Simulation summary

Ba16ZrTi7Se32 [Cm] / HSEsol / calculated E_g (with SOC) 2.70 eV / ρ 4.97 g/cm³ / energy above the lowest-energy combination of other phases 14 meV per atom
magnesium zinc niobium nitride (MgZn15Nb8N24) [P1, triclinic] / r2SCANh / calculated E_g (with SOC) 3.08 eV / ρ 5.74 g/cm³ / energy above the lowest-energy combination of other phases 4 meV per atom
Hg8OS15Sr8 [P1, triclinic] / HSEsol / calculated E_g (with SOC) 3.15 eV / ρ 5.05 g/cm³ / energy above the lowest-energy combination of other phases 96 meV per atom
Al16GeSe8Si7 [I-4, tetragonal] / r2SCANh / calculated E_g (with SOC) 1.90 eV / ρ 2.96 g/cm³ / energy above the lowest-energy combination of other phases 60 meV per atom
AsBi8In3Nb4O28 [P2/m, monoclinic] / HSE06 / calculated E_g (with SOC) 1.53 eV / ρ 7.94 g/cm³ / energy above the lowest-energy combination of other phases 100 meV per atom
scandium gallium molybdenum oxide (ScGa15Mo8O48) [Fmm2, orthorhombic] / r2SCANh / calculated E_g (with SOC) 1.92 eV / ρ 5.88 g/cm³ / energy above the lowest-energy combination of other phases 86 meV per atom
gadolinium bismuth aluminum oxide (Gd16Bi15AlO48) [R3, rhombohedral] / HSE06 / calculated E_g (with SOC) 3.55 eV
HgGe15Si16S48 [P1] / HSE06 / calculated E_g (with SOC) 2.44 eV
Be5Cd24GeSe30 [C2, monoclinic] / HSEsol / calculated E_g (with SOC) 0.99 eV / ρ 5.59 g/cm³ / energy above the lowest-energy combination of other phases 37 meV per atom
LaPr15I16O80 [C2] / HSE06 (remark: 4f levels left out) / calculated E_g (with SOC) 3.13 eV
magnesium zirconium tin phosphide (Mg16ZrSn15P32) [I-4, tetragonal] / r2SCANh / calculated E_g (with SOC) 2.14 eV / ρ 3.39 g/cm³ / energy above the lowest-energy combination of other phases 25 meV per atom
F40Sb7Ta [P-1, triclinic] / HSE06 / calculated E_g (with SOC) 5.94 eV
bismuth gallium selenide (BiGa35Se36) [P3m1, trigonal] / HSE06+D3 / calculated E_g (with SOC) 1.01 eV / ρ 5.29 g/cm³ / energy above the lowest-energy combination of other phases 28 meV per atom
Al16HgN16O16Zn15 [Cm, monoclinic] / r2SCANh / calculated E_g (with SOC) 3.10 eV / ρ 4.90 g/cm³ / energy above the lowest-energy combination of other phases 41 meV per atom
SrCa15Ge16N32 [I-4] / r2SCANh / calculated E_g (with SOC) 4.07 eV / ρ 4.54 g/cm³ / energy above the lowest-energy combination of other phases 11 meV per atom
barium strontium gallium oxide (Ba7SrGa32O56) [C2, monoclinic] / HSE06 / calculated E_g (with SOC) 4.24 eV
GeMg3Te16Zn12 [I-4m2, tetragonal] / HSEsol / calculated E_g (with SOC) 1.12 eV / ρ 5.24 g/cm³ / energy above the lowest-energy combination of other phases 43 meV per atom
Ag8Zn15Al8SnO32 [I-4] / r2SCANh / calculated E_g (with SOC) 1.46 eV / ρ 5.71 g/cm³ / energy above the lowest-energy combination of other phases 143 meV per atom
GeNb16O32Sr7 [Cm, monoclinic] / r2SCANh / calculated E_g (with SOC) 0.69 eV / ρ 6.01 g/cm³ / energy above the lowest-energy combination of other phases 53 meV per atom
Ba16BiN8O24P7 [Cm, monoclinic] / r2SCANh / calculated E_g (with SOC) 2.86 eV / ρ 5.61 g/cm³ / energy above the lowest-energy combination of other phases 90 meV per atom
AsCu24P7S16Se16 [Cm, monoclinic] / r2SCANh / calculated E_g (with SOC) 1.21 eV / ρ 4.95 g/cm³ / energy above the lowest-energy combination of other phases 24 meV per atom
AsGa8P7Se32 [I222, orthorhombic] / HSE06 / calculated E_g (with SOC) 2.04 eV
Mg27Se26Te [Fm-3m, cubic] / r2SCANh / calculated E_g (with SOC) 2.68 eV / ρ 4.23 g/cm³ / energy above the lowest-energy combination of other phases 19 meV per atom
Ca8In16O31Se [R3m, rhombohedral] / r2SCANh / calculated E_g (with SOC) 2.76 eV / ρ 5.65 g/cm³ / energy above the lowest-energy combination of other phases 34 meV per atom
Mg14CdZnO16 [P4/mmm] / r2SCANh / calculated E_g (with SOC) 4.54 eV / ρ 4.21 g/cm³ / energy above the lowest-energy combination of other phases 37 meV per atom
BiCd8Ge4P15Sn4 [P1, triclinic] / r2SCANh / calculated E_g (with SOC) 1.09 eV / ρ 4.97 g/cm³ / energy above the lowest-energy combination of other phases 27 meV per atom
CdZn26O27 [F-43m] / HSE06 / calculated E_g (with SOC) 2.28 eV / ρ 5.72 g/cm³ / energy above the lowest-energy combination of other phases 17 meV per atom
In15SbSe16Te8 [Cm, monoclinic] / HSEsol / calculated E_g (with SOC) 1.79 eV / ρ 5.06 g/cm³ / energy above the lowest-energy combination of other phases 32 meV per atom
Mg8Hg4Zn4SeS15 [Cm] / r2SCANh / calculated E_g (with SOC) 2.68 eV / ρ 4.16 g/cm³ / energy above the lowest-energy combination of other phases 37 meV per atom
Cd8SSe3Te12Zn8 [C2, monoclinic] / HSEsol / calculated E_g (with SOC) 1.46 eV / ρ 5.77 g/cm³ / energy above the lowest-energy combination of other phases 31 meV per atom
thallium copper molybdenum oxide (TlCu15Mo8O32) [C2, monoclinic] / r2SCANh / calculated E_g (with SOC) 2.21 eV / ρ 5.14 g/cm³ / energy above the lowest-energy combination of other phases 55 meV per atom
chromium tantalum vanadium oxide (Cr16Ta15VO88) [R3m, rhombohedral] / HSE06 / calculated E_g (with SOC) 2.94 eV